Ta3W2Mo in P3m1, #156, (11-20) surface, 6.8-Å-thick slab; r2SCAN; mean distance to the nearest neighbour 2.725 Å; distance between the film's outermost nuclei 4.678 Å; shortest distance between two atoms 2.686 Å
CaAg2GeF8 in Cmmm, #65, (010) surface, 11.4-Å-thick slab; HSE06; mean distance to the nearest neighbour 1.983 Å; distance between the film's outermost nuclei 10.31 Å; shortest distance between two atoms 1.784 Å
plutonium ditelluride in P4/nmm, #129, (100) surface, 10.9-Å-thick slab; PBEsol; mean distance to the nearest neighbour 3.080 Å; distance between the film's outermost nuclei 9.557 Å; shortest distance between two atoms 3.049 Å
YNi2Ge, (10-10)-oriented film, thickness ≈ 10 Å, indices referred to the ordered cell, Co substituted for the outermost Ni; PBEsol; mean distance to the nearest neighbour 2.447 Å; height between the outermost atoms 8.855 Å; distance from a replaced site to the nearest atom of the rest of the film 2.358 Å
germanium(II) oxide in Pmn2_1, #31, two-dimensional structure, 4L; r2SCAN+rVV10; mean distance to the nearest neighbour 1.921 Å; height between the outermost atoms 15.74 Å; mean spacing of the layers 4.530 Å
WTiO4 in P2_1, #4, (001) surface, 5.1-Å-thick slab; r2SCAN; mean distance to the nearest neighbour 1.869 Å; distance between the film's outermost nuclei 6.241 Å; shortest distance between two atoms 1.686 Å
Sr2CdO3 in P-3m1, #164, (11-20) surface, 10.6-Å-thick slab; HSE06; mean distance to the nearest neighbour 2.337 Å; distance between the film's outermost nuclei 9.026 Å; shortest distance between two atoms 2.181 Å
BaPtBi3 in Pmn21, (010) surface, 19.6 Å film; r2SCAN; mean distance to the nearest neighbour 2.891 Å; distance between the film's outermost nuclei 18.23 Å; shortest distance between two atoms 2.704 Å
La6SbBi5 in C2/m, #12, (010) surface, 20.8-Å-thick slab; r2SCAN; mean distance to the nearest neighbour 3.276 Å; distance between the film's outermost nuclei 18.96 Å; shortest distance between two atoms 3.156 Å
Ca2BN2F in Pnma, (001) surface, 9.9 Å film; r2SCAN; mean distance to the nearest neighbour 1.787 Å; distance between the film's outermost nuclei 10.95 Å; shortest distance between two atoms 1.326 Å
PdNi4, (110)-oriented film, ~9 Å slab cut parallel to {100} of the cubic parent structure, with Au occupying the outermost Pd sites; PBEsol; mean distance to the nearest neighbour 2.414 Å; height between the outermost atoms 7.836 Å; distance from a replaced site to the nearest atom of the rest of the film 2.683 Å
MgAg2GeS4 in I-4, #82, (100) surface, 8.5-Å-thick slab; HSE06; mean distance to the nearest neighbour 2.287 Å; distance between the film's outermost nuclei 8.911 Å; shortest distance between two atoms 2.144 Å
Ca4Pt3 in R-3m, #166, (10-11) surface, 8.3-Å-thick slab; r2SCAN; mean distance to the nearest neighbour 2.826 Å; distance between the film's outermost nuclei 7.277 Å; shortest distance between two atoms 2.742 Å
platinum diselenide in R-3m, #166, two-dimensional structure, 2L; HSE06+D3; mean distance to the nearest neighbour 2.493 Å; height between the outermost atoms 8.453 Å; mean spacing of the layers 5.836 Å
Rh2O3 in Pbcn, (010) surface, 7.7 Å film; r2SCAN; mean distance to the nearest neighbour 1.976 Å; distance between the film's outermost nuclei 7.043 Å; shortest distance between two atoms 1.864 Å
Cs2PoI6 in Fm-3m, (111) surface, 13.5 Å film; HSE06; mean distance to the nearest neighbour 3.243 Å; distance between the film's outermost nuclei 10.43 Å; shortest distance between two atoms 2.980 Å
TiTaAl, (10-10)-oriented film, thickness ≈ 8 Å, In substituted for the outermost Al; PBEsol; mean distance to the nearest neighbour 2.632 Å; height between the outermost atoms 7.097 Å; distance from a replaced site to the nearest atom of the rest of the film 2.729 Å
In6GaBi2 in C2/m, #12, (100) surface, 9.2-Å-thick slab; r2SCAN; mean distance to the nearest neighbour 3.033 Å; distance between the film's outermost nuclei 7.625 Å; shortest distance between two atoms 2.896 Å
Zr2Pt2GaBi in I-42d, (110) surface, 11.2 Å film; r2SCAN; mean distance to the nearest neighbour 2.642 Å; distance between the film's outermost nuclei 9.684 Å; shortest distance between two atoms 2.577 Å
Ca8Ga2Si in C2/m, #12, (110) surface, 9.9-Å-thick slab; r2SCAN; mean distance to the nearest neighbour 3.032 Å; distance between the film's outermost nuclei 9.507 Å; shortest distance between two atoms 2.969 Å
SmPtSi in I4_1md, #109, (110) surface, 5.9-Å-thick slab; PBEsol; mean distance to the nearest neighbour 2.552 Å; distance between the film's outermost nuclei 4.311 Å; shortest distance between two atoms 2.312 Å
VTlF2, (11-20)-oriented film, thickness ≈ 10 Å, indices referred to the ordered cell, Al substituted for the outermost Tl; PBEsol; mean distance to the nearest neighbour 2.208 Å; height between the outermost atoms 8.052 Å; distance from a replaced site to the nearest atom of the rest of the film 2.770 Å
Mg4IrRh3 in R-3m, #166, (10-10) surface, 6.3-Å-thick slab; r2SCAN; mean distance to the nearest neighbour 2.589 Å; distance between the film's outermost nuclei 5.779 Å; shortest distance between two atoms 2.416 Å
Zr2Nb, (100)-oriented film, thickness ≈ 8 Å, Ta substituted for the outermost Nb; PBEsol; mean distance to the nearest neighbour 2.867 Å; height between the outermost atoms 6.539 Å; distance from a replaced site to the nearest atom of the rest of the film 2.632 Å